crystal  symmetry  case  method  remark  result
TiS2  R-3m, no. 166  Al_Ti center, Δμ at the growth limit of lowest defect ΔHf  r²SCAN+rVV10 with HSE06 band edges  -  formation energy with the Fermi level at midgap 0.68 eV
Cu2Ga2TeS3  C2, no. 5  Ga_Cu center  hybrid DFT (HSE06)  -  ε(0/+2) − Ev 0.94 eV; Ec − ε(0/+2) 0.83 eV
Bi6ZnO7(PO4)2  C2, no. 5  v_Bi center, 4c position, (x, y, z) = (0.07, 1.01, 0.92), growth chemical potentials minimizing the defect's E_form  r²SCAN with HSE06 band edges  further charges may be stable  formation energy with the Fermi level at midgap 2.21 eV
Ru2NbAl  Fm-3m  (111) surface, ending in half a plane of Nb over Ru  DFT (r2SCAN)  -  mean of the two principal surface stresses (tension positive) 2.2 N/m
Ca3AsN  Pnma  interstitial H  DD-RSH-CAM  -  ε(−1/+1) − Ev 1.58 eV; Ec − ε(−1/+1) 0.34 eV
ZnIr2S4(110)  Fd-3m, no. 227  terminated by S over Ir, from the bulk band edges  hybrid DFT (HSE06)  -  ionization energy 6.49 eV
MnSc2TeO8(021)  Cmmm, no. 65  terminated by half a layer of O over half a layer of TeO2, half a layer of O and Sc, from the bulk band edges  r²SCAN+U  -  ionization energy 6.88 eV
SrGa2O4  P21/c  (100) surface, ending in O over Sr  DFT (r2SCAN)  -  filled surface-state position with respect to the VB maximum 0.71 eV; mean of the two principal surface stresses (tension positive) 0.0 N/m
ZnFeSnO4  Imma  -  DFT (r2SCAN)  -  ΔEf -1.61 eV per atom
Ge2SiO6  C2/c, no. 15  Sb_Ge center  r²SCAN with HSE06 band edges  -  number of unpaired electrons (q = +1) 0.00; number of unpaired electrons (q = 0) 1; number of unpaired electrons (q = -1) 0.00
Sr4BiI5  C2/m, no. 12  O_Bi center  r²SCAN+rVV10 with HSE06 band edges  -  number of unpaired electrons (q = +1) 0.00; number of unpaired electrons (q = 0) 1; number of unpaired electrons (q = -1) 0.00
AgCd2AlS4  I-42m  Cd vacancy  r²SCAN with HSE06 band edges  -  ε(−2/−1) − Ev 1.22 eV; Ec − ε(−2/−1) 1.25 eV
Cu2HgSiTe2S2  C2  P on Si's site, in the growth that favours it most  r²SCAN with HSE06 band edges  further charges may be stable  formation energy with the Fermi level at midgap 1.56 eV
cubic Ti2C(100)  -  terminated by Ti2C over Ti2C  DFT (r2SCAN)  -  mean of the two principal surface stresses (tension positive) 1.7 N/m
HgIn4As4Se  R3m, no. 160  As_Se center, Δμ at the growth limit of lowest defect ΔHf  r²SCAN+rVV10 with HSE06 band edges  -  formation energy with the Fermi level at midgap 0.81 eV
wadsleyite (Mg2SiO4)  Imma  (120) surface, ending in 2 O (out of Mg4O8) over Si, Mg4O6 (out of Mg4O8) and Si  DFT (r2SCAN)  -  surface energy per unit area 1.67 J m-2